Calculated properties

DFT (r2SCAN) predicts that an O atom (bonded to 1 In, 1 Ga and 2 Zn at 1.85 to 2.41 Å) in a-InGaZnO₄ obtained at a quenching rate of 270 K ps⁻¹ (no defects, quench #8) (remark: such values missed their lab check; a learned potential made the glass) has a ¹⁷O quadrupole coupling C_Q (eQV_zz/h) of -2.47 MHz and an asymmetry parameter η of the electric field gradient tensor of 0.07.
LAK on r²SCAN geometries predicts that an O atom (bonded to 1 In and 3 Zn at 1.92 to 2.16 Å) in amorphous In-Ga-Zn oxide (In:Ga:Zn = 4:2:3) (defect-free, quenched sample 6) (remark: such values missed their lab check; a learned potential made the glass; the sign means little, as η is near 1) has a ¹⁷O quadrupole coupling C_Q (eQV_zz/h) of -1.83 MHz.
DFT (r2SCAN) gives an O atom (bonded to 2 In and 2 Zn; 2.79 Å from the defect) at interstitial H (charge +1; as a hydroxyl; nearest metals Zn at 2.5 Å, Zn at 2.6 Å, In at 2.8 Å, Zn at 2.9 Å and Zn at 3.0 Å) in a-InGaZnO (In:Ga:Zn = 2:1:2) (remark: such values missed their lab check; a learned potential made the glass) a ¹⁷O quadrupole coupling C_Q (eQV_zz/h) of 1.48 MHz and an asymmetry parameter η of the electric field gradient tensor of 0.82.
DFT (r2SCAN) gives an O atom (bonded to 2 In and 1 Ga; 2.68 Å from the defect) at an O vacancy holding one H (charge +1; as H on metal; the missing O was bonded to 3 In and 1 Ga; nearest metals Ga at 1.8 Å, In at 2.2 Å, In at 2.3 Å, In at 2.3 Å and In at 3.4 Å) in amorphous In-Ga-Zn oxide (In:Ga:Zn = 5:1:3) (remark: such values missed their lab check; a learned potential made the glass) a ¹⁷O quadrupole coupling C_Q (eQV_zz/h) of -3.95 MHz and an asymmetry parameter η of the electric field gradient tensor of 0.88.
HSE06 on r²SCAN geometries predicts that an O atom (bonded to 3 In and 1 Zn at 2.07 to 2.24 Å) in amorphous In-Ga-Zn oxide (In:Ga:Zn = 1:1:2) (defect-free, quenched sample 5) (remark: such values missed their lab check; a learned potential made the glass) has a ¹⁷O quadrupole coupling C_Q (eQV_zz/h) of -2.71 MHz.
LAK on r²SCAN geometries predicts that an O atom (bonded to 1 In, 1 Ga and 1 Zn at 1.87 to 2.12 Å) in a-InGaZnO (In:Ga:Zn = 1:3:2) (no defects, quench #1) (remark: such values missed their lab check; a learned potential made the glass) has a ¹⁷O quadrupole coupling C_Q (eQV_zz/h) of 4.11 MHz.
HSE06 on r²SCAN geometries predicts that an O atom (bonded to 3 In and 1 Ga at 1.82 to 2.52 Å) in a-InGaZnO (In:Ga:Zn = 5:1:6) (no defects, quench #1) (remark: such values missed their lab check; a learned potential made the glass) has a ¹⁷O quadrupole coupling C_Q (eQV_zz/h) of -4.16 MHz.
LAK on r²SCAN geometries predicts that an O atom (bonded to 2 In and 2 Zn; 2.83 Å from the defect) at interstitial H (charge -1; as H on metal; nearest metals In at 1.8 Å, Ga at 1.9 Å, In at 2.8 Å, In at 3.0 Å and In at 3.2 Å) in a-InGaZnO (In:Ga:Zn = 3:1:1) (remark: such values missed their lab check; a learned potential made the glass; usually not the lowest form at this charge) has a ¹⁷O quadrupole coupling C_Q (eQV_zz/h) of 3.00 MHz.
HSE06 on r²SCAN geometries predicts that an O atom (bonded to 4 Zn; 3.44 Å from the defect) at interstitial H (charge +1; as a hydroxyl; nearest metals Zn at 2.2 Å, Zn at 2.3 Å, In at 2.7 Å, In at 2.8 Å and Zn at 2.9 Å) in amorphous oxide of In and Zn in the atomic ratio 1:3 (remark: such values missed their lab check; a learned potential made the glass) has a ¹⁷O quadrupole coupling C_Q (eQV_zz/h) of 1.96 MHz.
DFT (r2SCAN) predicts that an O atom (bonded to 1 In, 1 Ga and 1 Zn; 3.55 Å from the defect) at interstitial H (charge -1; as a hydroxyl; nearest metals Zn at 2.2 Å, In at 2.5 Å, In at 2.7 Å, Ga at 3.3 Å and Ga at 3.3 Å) in a-InGaZnO (In:Ga:Zn = 3:1:2) (remark: such values missed their lab check; a learned potential made the glass; the structure isn't a minimum in HSE06; it may ionize in a larger cell; metals trap two of the electrons, and in HSE06 such forms are almost never as stable as charge +1; includes a lasting rearrangement of the glass) has a ¹⁷O quadrupole coupling C_Q (eQV_zz/h) of 4.46 MHz and an asymmetry parameter η of the electric field gradient tensor of 0.62.
LAK on r²SCAN geometries gives an O atom (bonded to 2 In, 1 Ga and 1 Zn; 3.41 Å from the defect) at an O vacancy (charge 0; the missing O was bonded to 2 In and 2 Zn; nearest metals Zn at 1.6 Å, In at 1.7 Å, In at 2.4 Å, Zn at 2.4 Å and Zn at 3.7 Å) in a-InGaZnO (In:Ga:Zn = 2:1:3) (remark: such values missed their lab check; a learned potential made the glass) a ¹⁷O quadrupole coupling C_Q (eQV_zz/h) of -2.28 MHz.
DFT (r2SCAN) gives an O atom (bonded to 2 In and 1 Ga at 1.90 to 2.25 Å) in a-InGaZnO (In:Ga:Zn = 1:2:1) (no defects, quench #3) (remark: such values missed their lab check; a learned potential made the glass) a ¹⁷O quadrupole coupling C_Q (eQV_zz/h) of 4.81 MHz and an asymmetry parameter η of the electric field gradient tensor of 0.37.
HSE06 on r²SCAN geometries gives an O atom (neighbours Zn at 1.98 Å (which has 5 O), In at 2.02 Å (5 O), In at 2.15 Å (6 O); 3.02 Å from the defect) at an O vacancy (charge 0; the missing O was bonded to 2 In and 1 Ga; nearest metals Ga at 1.6 Å, In at 1.9 Å, In at 2.6 Å, Zn at 2.7 Å and Zn at 2.9 Å) in a-InGaZnO (In:Ga:Zn = 2:1:1) (remark: such values missed their lab check; a learned potential made the glass; the sign means little, as η is near 1) a ¹⁷O quadrupole coupling C_Q (eQV_zz/h) of -6.22 MHz and an asymmetry parameter η of the electric field gradient tensor of 0.92.
LAK on r²SCAN geometries predicts that an O atom (bonded to 3 Ga and 1 Zn at 1.87 to 2.27 Å) in amorphous oxide of Ga and Zn in the atomic ratio 1:1 (no defects, quench #1) (remark: such values missed their lab check; a learned potential made the glass) has a ¹⁷O quadrupole coupling C_Q (eQV_zz/h) of -1.44 MHz.
HSE06 on r²SCAN geometries predicts that an O atom (neighbours Ga at 1.88 Å (which has 3 O), Ga at 1.93 Å (5 O), Ga at 1.98 Å (5 O), Ga at 2.27 Å (5 O); 2.89 Å from the defect) at interstitial H (charge -1; as H on metal; nearest metals Ga at 1.5 Å, Ga at 2.9 Å, Ga at 2.9 Å, Ga at 3.0 Å and Ga at 3.0 Å) in am-Ga₂O₃ (remark: such values missed their lab check; a learned potential made the glass; usually not the lowest form at this charge; includes a lasting rearrangement of the glass) has a ¹⁷O quadrupole coupling C_Q (eQV_zz/h) of 3.35 MHz and an asymmetry parameter η of the electric field gradient tensor of 0.34.
HSE06 on r²SCAN geometries gives an O atom (bonded to 2 In and 2 Ga; 2.33 Å from the defect) at an O vacancy (charge +2; the missing O was bonded to 1 In and 2 Ga; nearest metals Ga at 2.4 Å, In at 2.5 Å, Ga at 2.9 Å, Ga at 2.9 Å and Ga at 3.3 Å) in a-InGaZnO (In:Ga:Zn = 1:4:1) (remark: such values missed their lab check; a learned potential made the glass) a ¹⁷O quadrupole coupling C_Q (eQV_zz/h) of 2.42 MHz.
DFT (r2SCAN) gives an O atom (bonded to 4 In; 3.07 Å from the defect) at interstitial H (charge -1; as H on metal; nearest metals In at 1.9 Å, In at 2.2 Å, In at 2.5 Å, In at 3.4 Å and In at 3.6 Å) in a-InGaZnO (In:Ga:Zn = 10:1:1) (remark: such values missed their lab check; a learned potential made the glass; usually not the lowest form at this charge; includes a lasting rearrangement of the glass; the sign means little, as η is near 1) a ¹⁷O quadrupole coupling C_Q (eQV_zz/h) of -2.09 MHz and an asymmetry parameter η of the electric field gradient tensor of 0.95.
DFT (r2SCAN) predicts that an O atom (bonded to 4 In; to 3 In without the defect; 2.47 Å from the defect) at interstitial H (charge -1; as H on metal; nearest metals In at 1.9 Å, In at 1.9 Å, In at 2.6 Å, In at 2.6 Å and In at 3.8 Å) in amorphous In2O3 (remark: such values missed their lab check; a learned potential made the glass; usually not the lowest form at this charge) has a ¹⁷O quadrupole coupling C_Q (eQV_zz/h) of -2.46 MHz and an asymmetry parameter η of the electric field gradient tensor of 0.68.
DFT (r2SCAN) predicts that an O atom (bonded to 2 Ga and 1 Zn; to 3 Ga and 1 Zn without the defect; 1.91 Å from the defect) at an O vacancy (charge +2; the missing O was bonded to 1 Ga and 2 Zn; nearest metals Ga at 1.9 Å, Zn at 2.9 Å, Ga at 2.9 Å, Zn at 3.0 Å and Zn at 3.1 Å) in amorphous oxide of Ga and Zn in the atomic ratio 2:1 (remark: such values missed their lab check; a learned potential made the glass) has a ¹⁷O quadrupole coupling C_Q (eQV_zz/h) of 3.97 MHz and an asymmetry parameter η of the electric field gradient tensor of 0.80.
LAK on r²SCAN geometries predicts that an O atom (bonded to 1 In and 2 Ga; 2.77 Å from the defect) at interstitial H (charge -1; as a hydroxyl; nearest metals In at 2.6 Å, Ga at 2.8 Å, Ga at 2.8 Å, In at 2.9 Å and Ga at 3.0 Å) in amorphous oxide of In and Ga in the atomic ratio 3:1 (remark: such values missed their lab check; a learned potential made the glass; it may ionize in a larger cell; metals trap two of the electrons, and in HSE06 such forms are almost never as stable as charge +1) has a ¹⁷O quadrupole coupling C_Q (eQV_zz/h) of 3.25 MHz.
HSE06 on r²SCAN geometries gives an O atom (neighbours Zn at 1.90 Å (which has 4 O), Zn at 1.99 Å (4 O), Zn at 2.01 Å (4 O), Zn at 2.05 Å (4 O); 2.31 Å from the defect) at interstitial H (charge -1; as H on metal; nearest metals Zn at 1.8 Å, In at 1.9 Å, Zn at 2.0 Å, Zn at 3.0 Å and In at 3.1 Å) in amorphous oxide of In and Zn in the atomic ratio 1:1 (remark: such values missed their lab check; a learned potential made the glass; it may ionize in a larger cell; usually not the lowest form at this charge; the sign means little, as η is near 1) a ¹⁷O quadrupole coupling C_Q (eQV_zz/h) of -2.42 MHz and an asymmetry parameter η of the electric field gradient tensor of 0.96.
DFT (r2SCAN) predicts that an O atom (bonded to 3 Ga; 3.40 Å from the defect) at interstitial H (charge -1; as a hydroxyl; nearest metals Ga at 2.6 Å, Ga at 2.6 Å, Ga at 2.7 Å, Ga at 2.8 Å and Ga at 2.8 Å) in amorphous In-Ga oxide (In:Ga = 1:5) (remark: such values missed their lab check; a learned potential made the glass; metals trap two of the electrons, and in HSE06 such forms are almost never as stable as charge +1; includes a lasting rearrangement of the glass) has a ¹⁷O quadrupole coupling C_Q (eQV_zz/h) of 4.55 MHz and an asymmetry parameter η of the electric field gradient tensor of 0.30.
DFT (r2SCAN) gives an O atom (bonded to 2 Ga and 1 Zn at 1.85 to 2.12 Å) in amorphous oxide of Ga and Zn in the atomic ratio 5:1 (no defects, quench #1) (remark: such values missed their lab check; a learned potential made the glass) a ¹⁷O quadrupole coupling C_Q (eQV_zz/h) of 5.68 MHz and an asymmetry parameter η of the electric field gradient tensor of 0.47.
DFT (r2SCAN) predicts that an O atom (bonded to 1 Ga and 3 Zn; 3.08 Å from the defect) at an O vacancy holding one H (charge +1; as H on metal; the missing O was bonded to 1 Ga and 2 Zn; nearest metals Ga at 1.7 Å, Zn at 1.9 Å, Zn at 2.9 Å, Ga at 3.4 Å and Zn at 3.4 Å) in a-InGaZnO (In:Ga:Zn = 1:1:4) (remark: such values missed their lab check; a learned potential made the glass) has a ¹⁷O quadrupole coupling C_Q (eQV_zz/h) of -3.00 MHz and an asymmetry parameter η of the electric field gradient tensor of 0.63.